Compound & System & Theory & Remark & Segregation energy from a substitutional site in bulk Rh (negative if bound) [eV] \\
\hline
Mo segregated at the Σ7 (321)[-111] symmetric tilt grain boundary in fcc Rh & substituting for Rh 1.9 Å from the boundary plane, one solute atom per 0.81 nm² & r2SCAN meta-GGA & this method missed its lab check & 0.03 \\